DFT results

La$_2$Ir$_4$InAs$_3$ (No. 115), Si replacing As (8-fold site), on 1 of 12 sublattice sites; PBEsol; substitutional energy: -0.27 eV
SnSi3 (Imm2), (010) surface, 6.6 Å film, hydrogen-capped; HSE06; theoretical direct gap E$_g$,dir: 1.284 eV
Pt$_2$AuSn$_6$ (No. 162); PBEsol; bulk modulus: 83 GPa
In$_2$AlAsSb$_2$ (No. 6), neutral In on the Al site (next to 2 As and 2 Sb), supercell of 24 atoms; r2SCAN; average outward displacement of the defect's nearest neighbors: 0.116 Å; largest host-atom relaxation distance: 0.133 Å
KScSe$_2$ (No. 164), (10$\bar{1}$0)-oriented surface, t$_{film}$ = 13.6 Å; LDA; ionization energy: 5.08 eV
Mn2TiS4 (C2/m), (010) surface, 8.2 Å film; BEEF-vdW (remark: doubtful: it includes the strain energy of another functional's geometry); specific surface energy: 0.54 J/m²
Hf2Ni2BiSb (C2/m); HSEsol (remark: doubtful: the average over energy may be far from the value at the Fermi level itself, and can even change the other way); mean density of states in a window of roughly ±0.4 eV centred on E$_F$: 0.438 states/eV per atom
Mg2Si (Pnma), (001) surface, 4.0 Å film; r2SCAN; specific surface energy: 0.71 J/m²
Ta3VPd4 (I4mm); rMS-RPBEl (remark: doubtful: it includes the strain energy of another functional's geometry); formation energy from the elements: -0.33 eV per atom
BaCaGe (Pnma), (100) surface, 17.0 Å film; PBEsol; workfunction: 3.62 eV
TiAgIn (No. 12), (100)-oriented surface, t$_{film}$ = 21.4 Å; PBEsol; mean density of states in a window of roughly ±0.2 eV centred on E$_F$: 0.792 states/eV per atom; spin polarisation of the electronic states near the Fermi level: 0.43 %; highest spin moment of any atom: 0.709 Bohr magnetons
Mg$_5$STe$_3$Se (No. 8); PBEsol; average electron effective mass: 0.20 m0
V$_2$Mo$_2$Ge$_3$Si$_5$ (No. 38), Fe replacing vanadium (next to 3 Ge and 7 Si), on 1 of 6 sublattice sites; r2SCAN; mean density of states in a window of roughly ±0.4 eV centred on E$_F$: 0.314 states/eV per atom
Li$_2$BeSi (No. 44); SevenNet-l3i5 (machine-learned potential); bulk modulus: 62 GPa
FePt$_4$Pd (No. 123), (110)-oriented surface, t$_{film}$ = 5.8 Å; vdW-DF2; mean density of states in a window of roughly ±0.2 eV centred on E$_F$: 1.313 states/eV per atom; spin polarisation of the electronic states near the Fermi level: -10.65 %; highest spin moment of any atom: 3.221 Bohr magnetons
WVS2Se2 (Pm), neutral S interstitial, 24-atom cell; HSE06+D3(BJ); total spin magnetic moment of the cell: 4.138 Bohr magnetons; highest spin moment of any atom: 1.202 Bohr magnetons
K$_4$ThO$_4$ (No. 12), (010)-oriented surface, t$_{film}$ = 5.6 Å; HSE06; theoretical VBM–CBM gap: 1.59 eV
CeSi$_2$ (cerium disilicide) (No. 141), (110)-oriented surface, t$_{film}$ = 8.6 Å; r2SCAN; workfunction: 3.66 eV
MoNi4 (I4/m), (100) surface, 11.3 Å film; HSE06; workfunction: 4.72 eV
TiVMoPt (No. 216), (110)-oriented surface, t$_{film}$ = 4.3 Å; r2SCAN; mean distance to the closest neighbouring atom: 2.488 Å; film thickness (nucleus to nucleus): 2.275 Å; minimum distance between any two atoms: 2.454 Å
YFBr2, neutral Y vacancy in a sheet, 36-atom cell, from the pure elements; r2SCAN; ΔE$_f$: 12.89 eV
AuAgPd$_2$In$_2$ (No. 8); BEEF-vdW; theoretical VBM–CBM gap: 0.00 eV
ZrPd$_2$Zn$_2$ (No. 127); rev-vdW-DF2 (remark: doubtful: it includes the strain energy of another functional's geometry); formation energy from the elements: -0.50 eV per atom
MgTiCu4In2 (P4/mmm), Hf substituting for Ti, 1 in 4; r2SCAN+SOC; mean density of states in a window of roughly ±0.4 eV centred on E$_F$: 0.323 states/eV per atom
CsNaZnS2 (C2/c), (001) surface, 8.2 Å film; LDA; ionization energy: 4.47 eV
Ag (silver), Pb at a substitutional site, on 1 of 27 sublattice sites; PBEsol (remark: doubtful); mean density of states in a window of roughly ±0.4 eV centred on E$_F$: 0.283 states/eV per atom
La2MoO6 (P21/c), Nb substituting for Mo, 1 in 4; r2SCAN+rVV10; total spin magnetic moment of the cell: 1 Bohr magnetons; highest spin moment of any atom: 0.256 Bohr magnetons
MgCu2SiS4 (Pmn21), B substituting for Si, 1 in 4; r2SCAN; unit-cell parameter a: 7.446 Å; lattice parameter b: 6.377 Å; lattice parameter c: 6.136 Å; average distance from the dopant site to its 4 nearest neighbors: 1.951 Å; volume change per atom: -2.277 %
Y$_2$ZnSn (No. 11), (010)-oriented surface, t$_{film}$ = 6.3 Å; r2SCAN; workfunction: 3.47 eV
Ba$_2$Se$_3$ (No. 109), As replacing Se (5-fold site), on 1 of 18 sublattice sites; SOGGA (remark: doubtful: it includes the strain energy of another functional's geometry); substitutional energy: 1.63 eV
Ti$_3$Co$_2$Al (No. 123), (110)-oriented surface, t$_{film}$ = 8.0 Å; r2SCAN (remark: doubtful: it includes the strain energy of another functional's geometry); specific surface energy: 1.98 J/m²
Fe$_4$Co (No. 164); PBEsol+DMFT; largest long-lived d-shell local moment in the paramagnetic state: 0.459 Bohr magnetons; largest instantaneous d-shell magnetic moment: 1.883 Bohr magnetons; ratio of the quasiparticle effective mass to the band mass: 1.599